Compound; Symmetry; Method; Formation enthalpy [eV per atom]; measured
BaSiF6; R-3m; DFT-r2SCAN; -3.84; formation enthalpy -2894 kJ/mol (298 K)
Na2LuBiTe4; Imma; r2SCAN+rVV10; -1.06; -
Ti3TaN4; R-3m; DFT-r2SCAN; -1.71; -
double perovskite Ba₂YBiO₆; -; DFT-r2SCAN; -2.67; -
CsRbHf4Zr4N10; P2/m; DFT-r2SCAN; -1.67; -
Ba₁₂PbZn₁₂ZrS₂₈; I4/m; HSEsol; -1.58; -
Cu₅Sn₂; R3̄m; DFT-r2SCAN; 0.10; -
CsVF₆; R3̄; DFT-r2SCAN; -3.08; -
Ru₃OsP₄; Pm; DFT-r2SCAN; -0.54; -
Sc₂TeI₄; Im3̄m; r2SCAN+rVV10; -1.38; -
LaOs₂Ge₂; I4/mmm; DFT-r2SCAN; -0.47; -
chalcopyrite In₀.₅Al₀.₅As; I4̄2d; DFT-r2SCAN; -0.51; -
wurtzite BeTe; -; r2SCAN+rVV10; -0.46; -
La₂Pd₂Al; Immm; DFT-r2SCAN; -0.82; -
Al₂Ta₃Si₂S₁₂; P6̄2m; DFT-r2SCAN; -1.04; -
CsLu2CuTeSe3; P3m1; r2SCAN+rVV10; -1.53; -
Cd(OH)F; Pnma; HSE06+D3; -1.57; -
La₂SiC; I4̄2d; DFT-r2SCAN; -0.55; -
BaHf₃V₈O₂₄; P1̄; DFT-HSE06; -2.85; -
BaSnAs₂; I4/mcm; r2SCANh; -0.79; -
V₉S₁₁; C2/m; DFT-r2SCAN; -1.23; -
MgAg₇BeIn₂₃As₁₆Se₁₆; P1; DFT-r2SCAN; -0.48; -
BaMgSb; I4/mmm; r2SCAN+rVV10; -0.88; -
TeO₃; P2₁/m; r2SCAN+rVV10; -1.00; TeO3 (R-3c): formation enthalpy -83.6 kcal/mol, or -0.906 eV/atom